Relaxed structures from a DFT study of the etch step HCl(g) → Cl (on 1 Zr) + H (on 1 O) (HCl splitting its H-Cl bond, starting over Zr and O) on hydroxylated monoclinic ZrO2(-111), with 2.3 terminal OH, 2.3 bridging OH and 2.3 H2O per nm²

They can include metastable forms, forms that only their symmetry keeps from distorting, and reference structures, such as a clean host or a free molecule. Many lattices were held, and may come from another functional. Learned potentials proposed many of the starting structures, and made any amorphous part.

A slab (1 Cl, 25 H, 84 O and 36 Zr atoms), relaxed in r2SCAN+rVV10 with the first 54 atoms held:
146
Lattice="11.9703 0 0 -4.9808 11.1149 0 0 0 27.5" pbc="T T F"
H 5.86 0.413 6.001
H 0.212 4.119 6
H 6.529 7.819 6
H 2.756 1.686 6.136
H 9.077 5.382 6.142
H 3.428 9.094 6.138
O 3.111 2.58 6.241
H 2.304 3.185 6.204
O -2.541 6.278 6.242
H 8.622 6.88 6.203
O 3.781 9.988 6.242
H 2.974 10.592 6.203
O 6.649 0.411 6.551
O 0.999 4.117 6.552
O 7.317 7.815 6.551
H 7.423 2.475 6.791
H 1.771 6.178 6.792
H -3.879 9.885 6.791
O 7.936 3.178 7.227
O 2.284 6.882 7.227
O -3.366 10.587 7.227
O 10.723 0.509 7.805
O 5.073 4.215 7.805
O -0.578 7.92 7.805
O 4.259 0.51 7.94
O -1.391 4.214 7.941
O 4.928 7.92 7.941
Zr 9.599 2.321 8.351
Zr 3.822 2.596 8.441
Zr 3.948 6.026 8.35
Zr -1.828 6.301 8.441
Zr -1.702 9.731 8.35
Zr 4.492 10.006 8.441
O 8.315 0.715 8.514
O 2.665 4.42 8.515
O -2.986 8.125 8.513
Zr 6.312 0.16 8.611
O 1.773 2 8.565
Zr 0.662 3.865 8.612
O 8.094 5.705 8.568
Zr 6.982 7.569 8.611
O 2.442 9.41 8.565
Zr 0.514 0.441 8.912
Zr 6.833 4.146 8.912
Zr 1.183 7.851 8.911
O 5.869 2.146 9.228
O 0.219 5.851 9.228
O 6.539 9.556 9.228
O -0.573 2.288 9.497
O 5.747 5.994 9.497
O 0.096 9.698 9.497
O 8.567 3.174 9.825
O 2.917 6.88 9.825
O -2.733 10.584 9.825
O 3.772 2.893 10.493
O -1.88 6.598 10.495
O 4.441 10.299 10.494
O 6.674 0.198 10.877
O 1.024 3.903 10.879
O 7.343 7.61 10.881
O 0.222 0.332 11.048
O 6.541 4.041 11.05
O 0.89 7.742 11.048
Zr 5.52 2.044 11.398
Zr -0.135 5.748 11.401
Zr 6.187 9.451 11.4
O 4.249 0.457 11.658
Zr -0.255 2.343 11.66
O -1.399 4.161 11.662
Zr 6.062 6.053 11.675
O 4.918 7.866 11.664
Zr 0.412 9.754 11.658
O 9.736 1.735 11.835
Zr 8.589 3.557 11.844
O 4.085 5.44 11.842
Zr 2.938 7.258 11.849
O -1.567 9.145 11.837
Zr -2.711 10.964 11.847
Zr 8.47 0.149 12.074
Zr 2.821 3.852 12.078
Zr -2.832 7.559 12.08
O 1.788 1.856 12.448
O 8.107 5.565 12.446
O 2.456 9.266 12.446
O 7.31 2 12.608
O 1.661 5.702 12.614
O -3.992 9.405 12.619
O 4.569 3.003 12.983
O -1.082 6.708 12.986
O 5.243 10.417 12.985
O -0.252 2.683 13.694
O 6.066 6.399 13.712
O 0.412 10.102 13.689
O 8.915 3.605 14
O 3.269 7.313 14.019
O -2.393 11.016 14.006
O 8.114 0.05 14.223
O 2.461 3.738 14.235
O -3.182 7.449 14.24
Zr 1.501 1.746 14.593
Zr 7.826 5.452 14.585
Zr 2.162 9.164 14.584
O 5.662 1.462 14.947
Zr 7.672 2.02 14.862
O 6.574 3.883 14.948
Zr 2.026 5.723 14.864
O 0.917 7.593 14.937
Zr -3.635 9.426 14.873
O 0.25 0.179 14.958
Zr 4.513 3.293 15.027
O 0.017 5.169 14.952
Zr -1.133 7.002 15.033
O 6.326 8.87 14.972
Zr 5.181 10.717 15.027
Zr -1.269 3.578 15.166
Zr 5.041 7.287 15.21
Zr -0.607 10.986 15.166
O 4.075 5.356 15.538
O 9.717 1.677 15.559
O -1.586 9.086 15.559
O 3.263 1.685 15.7
O -2.38 5.387 15.693
O 3.919 9.132 15.671
O 0.406 2.73 16.277
O 6.771 6.405 16.276
O 1.071 10.14 16.274
H 0.922 3.442 16.701
H 7.278 7.137 16.679
H 1.585 10.863 16.686
O 7.315 1.695 16.921
O 1.676 5.452 16.926
O -3.984 9.107 16.933
O 5.256 3.311 17.244
H 5.694 4.175 17.231
O -0.425 7.007 17.243
H 6.025 2.657 17.276
H 0.382 6.398 17.275
H -0.065 7.901 17.34
H 6.67 10.075 17.286
O 5.877 10.695 17.251
H 11.233 0.467 17.356
H 8.109 1.682 17.466
H 2.47 5.478 17.471
H -3.184 9.109 17.47
Cl 4.523 7.541 18.131
H 5.304 6.574 18.453

A slab (1 Cl, 25 H, 84 O and 36 Zr atoms), relaxed in r2SCAN+rVV10 with the first 54 atoms held:
146
Lattice="11.9703 0 0 -4.9808 11.1149 0 0 0 27.5" pbc="T T F"
H 5.86 0.413 6.001
H 0.212 4.119 6
H 6.529 7.819 6
H 2.756 1.686 6.136
H 9.077 5.382 6.142
H 3.428 9.094 6.138
O 3.111 2.58 6.241
H 2.304 3.185 6.204
O -2.541 6.278 6.242
H 8.622 6.88 6.203
O 3.781 9.988 6.242
H 2.974 10.592 6.203
O 6.649 0.411 6.551
O 0.999 4.117 6.552
O 7.317 7.815 6.551
H 7.423 2.475 6.791
H 1.771 6.178 6.792
H -3.879 9.885 6.791
O 7.936 3.178 7.227
O 2.284 6.882 7.227
O -3.366 10.587 7.227
O 10.723 0.509 7.805
O 5.073 4.215 7.805
O -0.578 7.92 7.805
O 4.259 0.51 7.94
O -1.391 4.214 7.941
O 4.928 7.92 7.941
Zr 9.599 2.321 8.351
Zr 3.822 2.596 8.441
Zr 3.948 6.026 8.35
Zr -1.828 6.301 8.441
Zr -1.702 9.731 8.35
Zr 4.492 10.006 8.441
O 8.315 0.715 8.514
O 2.665 4.42 8.515
O -2.986 8.125 8.513
Zr 6.312 0.16 8.611
O 1.773 2 8.565
Zr 0.662 3.865 8.612
O 8.094 5.705 8.568
Zr 6.982 7.569 8.611
O 2.442 9.41 8.565
Zr 0.514 0.441 8.912
Zr 6.833 4.146 8.912
Zr 1.183 7.851 8.911
O 5.869 2.146 9.228
O 0.219 5.851 9.228
O 6.539 9.556 9.228
O -0.573 2.288 9.497
O 5.747 5.994 9.497
O 0.096 9.698 9.497
O 8.567 3.174 9.825
O 2.917 6.88 9.825
O -2.733 10.584 9.825
O 3.772 2.897 10.492
O -1.879 6.608 10.49
O 4.441 10.294 10.487
O 6.679 0.189 10.873
O 1.028 3.907 10.879
O 7.334 7.608 10.887
O 0.224 0.339 11.046
O 0.893 7.74 11.05
O 6.539 4.046 11.053
Zr 5.527 2.036 11.382
Zr -0.138 5.751 11.397
Zr 6.191 9.453 11.397
O 4.253 0.453 11.641
O -1.405 4.162 11.63
Zr -0.258 2.349 11.655
Zr 6.056 6.062 11.712
O 4.917 7.864 11.686
Zr 0.416 9.747 11.657
O 9.74 1.74 11.845
Zr 8.584 3.568 11.836
O -1.559 9.144 11.844
Zr -2.708 10.967 11.841
O 4.082 5.434 11.851
Zr 2.944 7.248 11.861
Zr 8.476 0.15 12.061
Zr 2.817 3.852 12.078
Zr -2.836 7.565 12.074
O 1.795 1.864 12.446
O 8.096 5.578 12.444
O 2.47 9.248 12.456
O 7.31 2.005 12.593
O 1.655 5.705 12.621
O -3.988 9.411 12.603
O 4.57 2.976 12.971
O -1.103 6.678 12.982
O 5.242 10.411 12.968
O -0.226 2.754 13.681
O 0.428 10.115 13.679
O 6.032 6.378 13.768
O 8.921 3.615 13.98
O -2.372 11.014 13.992
O 3.298 7.27 14.102
O 8.12 0.072 14.193
O -3.183 7.473 14.234
O 2.507 3.767 14.25
Zr 1.509 1.759 14.573
Zr 7.807 5.457 14.576
Zr 2.174 9.163 14.582
O 0.242 0.221 14.818
Zr 7.689 2.021 14.843
O 0.887 7.608 14.848
O 5.679 1.423 14.931
O 6.579 3.842 14.937
Zr 1.968 5.745 14.877
Zr -3.611 9.459 14.87
Zr 4.561 3.18 14.999
O 0.022 5.184 14.993
Zr -1.157 7.017 15.026
O 6.356 8.926 15.017
Zr 5.187 10.776 15.006
Zr -1.282 3.593 15.155
Zr -0.601 10.947 15.168
Zr 5.087 7.418 15.332
O 9.719 1.715 15.538
O -1.569 9.076 15.539
O 3.941 9.218 15.623
O 3.274 1.649 15.687
O 4.096 5.258 15.663
O -2.386 5.385 15.68
O 6.826 6.397 16.211
O 0.389 2.692 16.27
O 1.081 10.111 16.264
H 4.129 5.371 16.631
H 1.603 10.822 16.688
H 0.908 3.325 16.79
O 7.328 1.621 16.892
O 1.708 5.707 16.946
O -3.874 9.55 16.928
H 7.211 6.784 17.004
H 0.388 6.493 17.231
O -0.466 7.058 17.206
O 5.897 10.882 17.188
H 11.185 0.683 17.271
H 6.037 2.522 17.263
O 5.241 3.151 17.254
H -0.162 7.968 17.343
H 6.741 10.325 17.264
H 8.103 1.6 17.464
H 5.62 4.002 17.513
H 2.4 6.057 17.53
H -3.114 9.485 17.512
Cl 4.441 7.192 17.835

A slab (1 Cl, 25 H, 84 O and 36 Zr atoms), relaxed in r2SCAN+rVV10 with the first 54 atoms held:
146
Lattice="11.9703 0 0 -4.9808 11.1149 0 0 0 27.5" pbc="T T F"
H 5.86 0.413 6.001
H 0.212 4.119 6
H 6.529 7.819 6
H 2.756 1.686 6.136
H 9.077 5.382 6.142
H 3.428 9.094 6.138
O 3.111 2.58 6.241
H 2.304 3.185 6.204
O -2.541 6.278 6.242
H 8.622 6.88 6.203
O 3.781 9.988 6.242
H 2.974 10.592 6.203
O 6.649 0.411 6.551
O 0.999 4.117 6.552
O 7.317 7.815 6.551
H 7.423 2.475 6.791
H 1.771 6.178 6.792
H -3.879 9.885 6.791
O 7.936 3.178 7.227
O 2.284 6.882 7.227
O -3.366 10.587 7.227
O 10.723 0.509 7.805
O 5.073 4.215 7.805
O -0.578 7.92 7.805
O 4.259 0.51 7.94
O -1.391 4.214 7.941
O 4.928 7.92 7.941
Zr 9.599 2.321 8.351
Zr 3.822 2.596 8.441
Zr 3.948 6.026 8.35
Zr -1.828 6.301 8.441
Zr -1.702 9.731 8.35
Zr 4.492 10.006 8.441
O 8.315 0.715 8.514
O 2.665 4.42 8.515
O -2.986 8.125 8.513
Zr 6.312 0.16 8.611
O 1.773 2 8.565
Zr 0.662 3.865 8.612
O 8.094 5.705 8.568
Zr 6.982 7.569 8.611
O 2.442 9.41 8.565
Zr 0.514 0.441 8.912
Zr 6.833 4.146 8.912
Zr 1.183 7.851 8.911
O 5.869 2.146 9.228
O 0.219 5.851 9.228
O 6.539 9.556 9.228
O -0.573 2.288 9.497
O 5.747 5.994 9.497
O 0.096 9.698 9.497
O 8.567 3.174 9.825
O 2.917 6.88 9.825
O -2.733 10.584 9.825
O 3.772 2.899 10.491
O -1.878 6.61 10.491
O 4.444 10.301 10.486
O 6.679 0.188 10.873
O 1.027 3.909 10.878
O 7.337 7.611 10.888
O 0.224 0.339 11.047
O 6.538 4.048 11.051
O 0.892 7.74 11.05
Zr 5.527 2.035 11.379
Zr -0.137 5.751 11.396
Zr 6.189 9.453 11.397
O 4.253 0.452 11.639
O -1.408 4.163 11.625
Zr -0.258 2.349 11.656
Zr 6.058 6.065 11.712
O 4.915 7.861 11.67
Zr 0.414 9.746 11.659
Zr 8.583 3.572 11.836
O -1.561 9.145 11.847
Zr -2.709 10.97 11.838
O 9.742 1.738 11.86
O 4.086 5.434 11.863
Zr 2.945 7.248 11.862
Zr 8.474 0.148 12.063
Zr 2.812 3.854 12.077
Zr -2.836 7.563 12.079
O 1.797 1.868 12.445
O 8.093 5.578 12.447
O 2.469 9.246 12.457
O 7.308 2.008 12.593
O 1.657 5.705 12.622
O -3.987 9.415 12.605
O 4.57 2.976 12.963
O -1.099 6.675 12.984
O 5.224 10.381 12.97
O -0.217 2.78 13.673
O 0.426 10.104 13.684
O 6.054 6.42 13.768
O 8.903 3.624 13.98
O -2.363 11.025 13.99
O 3.307 7.274 14.107
O 8.118 0.074 14.197
O -3.184 7.476 14.235
O 2.511 3.767 14.25
Zr 1.505 1.76 14.574
Zr 7.803 5.462 14.589
Zr 2.178 9.163 14.583
O 0.218 0.236 14.718
Zr 7.682 2.025 14.84
O 5.675 1.41 14.905
Zr 1.984 5.744 14.89
O 0.901 7.603 14.862
Zr -3.602 9.479 14.857
Zr 4.563 3.179 14.982
O 6.57 3.842 14.979
O 0.036 5.181 15.004
Zr -1.149 7.011 15.025
Zr 5.189 10.786 15.006
Zr -1.285 3.601 15.144
O 6.379 8.949 15.084
Zr -0.607 10.941 15.171
Zr 5.094 7.429 15.344
O 9.708 1.727 15.529
O -1.556 9.049 15.517
O 3.943 9.225 15.63
O 3.272 1.658 15.702
O 4.12 5.259 15.65
O -2.38 5.381 15.677
O 6.853 6.443 16.206
O 0.37 2.68 16.271
O 1.078 10.117 16.273
H 4.243 5.29 16.617
H 1.606 10.825 16.691
H 0.883 3.322 16.786
O 7.312 1.673 16.903
O -3.673 10.054 16.854
O 1.732 5.674 16.957
H 6.852 6.238 17.145
H 11.124 0.827 17.209
H 0.403 6.481 17.241
O -0.443 7.053 17.212
H 6.852 10.552 17.211
O 5.938 10.995 17.159
H 6.045 2.558 17.258
O 5.169 3.081 17.25
H -0.127 7.96 17.334
H 8.088 1.685 17.473
H 2.442 6.014 17.525
H -3.092 9.611 17.477
H 4.539 2.555 17.755
Cl 4.471 7.188 17.839

A slab (1 Cl, 25 H, 84 O and 36 Zr atoms), relaxed in r2SCAN+rVV10 with the first 54 atoms held:
146
Lattice="11.9703 0 0 -4.9808 11.1149 0 0 0 27.5" pbc="T T F"
H 5.86 0.413 6.001
H 0.212 4.119 6
H 6.529 7.819 6
H 2.756 1.686 6.136
H 9.077 5.382 6.142
H 3.428 9.094 6.138
O 3.111 2.58 6.241
H 2.304 3.185 6.204
O -2.541 6.278 6.242
H 8.622 6.88 6.203
O 3.781 9.988 6.242
H 2.974 10.592 6.203
O 6.649 0.411 6.551
O 0.999 4.117 6.552
O 7.317 7.815 6.551
H 7.423 2.475 6.791
H 1.771 6.178 6.792
H -3.879 9.885 6.791
O 7.936 3.178 7.227
O 2.284 6.882 7.227
O -3.366 10.587 7.227
O 10.723 0.509 7.805
O 5.073 4.215 7.805
O -0.578 7.92 7.805
O 4.259 0.51 7.94
O -1.391 4.214 7.941
O 4.928 7.92 7.941
Zr 9.599 2.321 8.351
Zr 3.822 2.596 8.441
Zr 3.948 6.026 8.35
Zr -1.828 6.301 8.441
Zr -1.702 9.731 8.35
Zr 4.492 10.006 8.441
O 8.315 0.715 8.514
O 2.665 4.42 8.515
O -2.986 8.125 8.513
Zr 6.312 0.16 8.611
O 1.773 2 8.565
Zr 0.662 3.865 8.612
O 8.094 5.705 8.568
Zr 6.982 7.569 8.611
O 2.442 9.41 8.565
Zr 0.514 0.441 8.912
Zr 6.833 4.146 8.912
Zr 1.183 7.851 8.911
O 5.869 2.146 9.228
O 0.219 5.851 9.228
O 6.539 9.556 9.228
O -0.573 2.288 9.497
O 5.747 5.994 9.497
O 0.096 9.698 9.497
O 8.567 3.174 9.825
O 2.917 6.88 9.825
O -2.733 10.584 9.825
O 3.774 2.903 10.492
O -1.876 6.614 10.489
O 4.444 10.3 10.486
O 6.68 0.19 10.872
O 1.029 3.909 10.878
O 7.335 7.61 10.886
O 0.224 0.34 11.047
O 6.538 4.047 11.052
O 0.892 7.741 11.051
Zr 5.526 2.037 11.382
Zr -0.137 5.751 11.395
Zr 6.19 9.453 11.397
O 4.252 0.454 11.632
O -1.408 4.162 11.616
Zr -0.258 2.35 11.655
Zr 6.056 6.064 11.712
O 4.915 7.861 11.672
Zr 0.415 9.748 11.659
Zr 8.584 3.57 11.835
Zr -2.708 10.97 11.839
O 9.743 1.738 11.858
O 4.085 5.435 11.863
Zr 2.944 7.25 11.862
O -1.558 9.144 11.852
Zr 8.474 0.148 12.062
Zr 2.815 3.854 12.08
Zr -2.835 7.565 12.075
O 1.797 1.868 12.443
O 8.095 5.58 12.441
O 2.47 9.249 12.454
O 7.31 2.006 12.594
O 1.656 5.707 12.622
O -3.987 9.413 12.601
O 4.567 2.97 12.972
O -1.106 6.664 12.983
O 5.227 10.385 12.971
O -0.212 2.788 13.675
O 0.434 10.131 13.679
O 6.047 6.408 13.771
O 8.924 3.626 13.975
O -2.364 11.023 13.988
O 3.308 7.279 14.104
O 8.121 0.074 14.196
O -3.181 7.479 14.234
O 2.509 3.772 14.254
Zr 1.509 1.761 14.57
Zr 7.815 5.461 14.573
Zr 2.178 9.169 14.581
O 0.223 0.232 14.735
Zr 7.689 2.026 14.838
O 0.89 7.614 14.823
O 5.679 1.425 14.94
O 6.58 3.846 14.925
Zr 1.978 5.752 14.88
Zr -3.602 9.477 14.859
Zr 4.562 3.182 14.998
O 0.036 5.188 15.025
Zr -1.15 7.021 15.024
Zr 5.189 10.784 15.006
Zr -1.279 3.602 15.15
O 6.375 8.942 15.074
Zr -0.603 10.951 15.174
Zr 5.096 7.426 15.339
O 9.717 1.726 15.523
O -1.558 9.065 15.519
O 3.944 9.221 15.633
O 3.274 1.655 15.685
O 4.103 5.265 15.662
O -2.384 5.388 15.682
O 6.834 6.395 16.205
O 0.37 2.663 16.272
O 1.079 10.11 16.268
H 4.129 5.366 16.631
H 1.601 10.821 16.692
H 0.893 3.263 16.823
O 7.335 1.631 16.892
O 1.747 5.785 16.95
O -3.739 9.894 16.885
H 7.121 6.603 17.098
H 11.162 0.805 17.204
H 0.418 6.541 17.229
O -0.447 7.092 17.201
H 6.815 10.495 17.24
O 5.93 10.984 17.165
H 6.043 2.524 17.26
O 5.243 3.149 17.253
H -0.155 8.007 17.322
H 8.112 1.609 17.461
H 5.615 3.999 17.523
H 2.44 6.144 17.527
H -3.057 9.61 17.497
Cl 4.504 7.183 17.857

A slab (1 Cl, 25 H, 84 O and 36 Zr atoms), relaxed in r2SCAN+rVV10 with the first 54 atoms held:
146
Lattice="11.9703 0 0 -4.9808 11.1149 0 0 0 27.5" pbc="T T F"
H 5.86 0.413 6.001
H 0.212 4.119 6
H 6.529 7.819 6
H 2.756 1.686 6.136
H 9.077 5.382 6.142
H 3.428 9.094 6.138
O 3.111 2.58 6.241
H 2.304 3.185 6.204
O -2.541 6.278 6.242
H 8.622 6.88 6.203
O 3.781 9.988 6.242
H 2.974 10.592 6.203
O 6.649 0.411 6.551
O 0.999 4.117 6.552
O 7.317 7.815 6.551
H 7.423 2.475 6.791
H 1.771 6.178 6.792
H -3.879 9.885 6.791
O 7.936 3.178 7.227
O 2.284 6.882 7.227
O -3.366 10.587 7.227
O 10.723 0.509 7.805
O 5.073 4.215 7.805
O -0.578 7.92 7.805
O 4.259 0.51 7.94
O -1.391 4.214 7.941
O 4.928 7.92 7.941
Zr 9.599 2.321 8.351
Zr 3.822 2.596 8.441
Zr 3.948 6.026 8.35
Zr -1.828 6.301 8.441
Zr -1.702 9.731 8.35
Zr 4.492 10.006 8.441
O 8.315 0.715 8.514
O 2.665 4.42 8.515
O -2.986 8.125 8.513
Zr 6.312 0.16 8.611
O 1.773 2 8.565
Zr 0.662 3.865 8.612
O 8.094 5.705 8.568
Zr 6.982 7.569 8.611
O 2.442 9.41 8.565
Zr 0.514 0.441 8.912
Zr 6.833 4.146 8.912
Zr 1.183 7.851 8.911
O 5.869 2.146 9.228
O 0.219 5.851 9.228
O 6.539 9.556 9.228
O -0.573 2.288 9.497
O 5.747 5.994 9.497
O 0.096 9.698 9.497
O 8.567 3.174 9.825
O 2.917 6.88 9.825
O -2.733 10.584 9.825
O 3.774 2.905 10.49
O -1.869 6.611 10.493
O 4.437 10.292 10.489
O 6.671 0.197 10.869
O 1.031 3.916 10.886
O 7.343 7.608 10.882
O 0.219 0.33 11.047
O 0.89 7.744 11.045
O 6.539 4.041 11.054
Zr 5.518 2.043 11.393
Zr -0.132 5.756 11.402
Zr 6.192 9.449 11.395
O 4.243 0.455 11.648
O -1.4 4.16 11.628
Zr 0.404 9.755 11.646
Zr -0.253 2.349 11.654
Zr 6.067 6.056 11.7
O 4.924 7.862 11.667
O 9.745 1.729 11.842
Zr 8.593 3.556 11.838
O -1.567 9.142 11.845
Zr -2.718 10.96 11.846
O 4.092 5.451 11.871
Zr 2.951 7.27 11.852
Zr 8.47 0.147 12.062
Zr 2.823 3.859 12.079
Zr -2.833 7.556 12.081
O 1.793 1.855 12.431
O 8.121 5.566 12.424
O 2.437 9.271 12.439
O 7.314 1.99 12.599
O 1.683 5.734 12.623
O -4.001 9.401 12.616
O 4.556 2.983 12.971
O -1.096 6.674 12.991
O 5.229 10.391 12.975
O -0.232 2.738 13.677
O 6.098 6.393 13.746
O 0.403 10.113 13.687
O 8.941 3.605 13.982
O -2.404 11.011 14.006
O 3.322 7.429 14.108
O 8.132 0.035 14.213
O 2.44 3.732 14.228
O -3.184 7.458 14.24
Zr 1.516 1.763 14.565
Zr 7.852 5.429 14.562
Zr 2.095 9.193 14.56
O 0.217 0.207 14.81
Zr 7.668 2.02 14.849
O 0.894 7.617 14.837
O 5.665 1.435 14.942
O 6.583 3.845 14.882
Zr 2.057 5.747 14.866
Zr -3.651 9.427 14.88
Zr 4.523 3.284 15.012
O 0.059 5.179 15.015
Zr -1.132 7.013 15.039
Zr 5.226 10.803 15
O 6.27 8.9 15.064
Zr -1.248 3.604 15.16
Zr -0.633 10.995 15.176
Zr 5.087 7.224 15.328
O 4.094 5.303 15.416
O 9.726 1.698 15.534
O -1.589 9.075 15.538
O 3.254 1.675 15.693
O -2.36 5.38 15.685
O 3.824 9.29 15.89
O 6.849 6.303 16.218
O 0.388 2.668 16.275
O 1.039 10.14 16.279
H 1.553 10.866 16.684
H 0.924 3.297 16.782
O 7.325 1.719 16.908
O 1.789 5.735 16.92
H 3.859 9.12 16.851
O -3.892 9.568 16.934
H 7.202 6.697 17.022
O 5.194 3.272 17.219
H 0.477 6.523 17.232
O -0.396 7.061 17.207
O 5.87 10.847 17.208
H 11.13 0.652 17.327
H 6.026 2.708 17.27
H 6.729 10.304 17.278
H 5.457 4.177 17.442
H -0.127 7.98 17.353
H 8.113 1.713 17.462
H 2.573 5.938 17.454
H -3.13 9.49 17.513
Cl 4.545 7.285 17.863
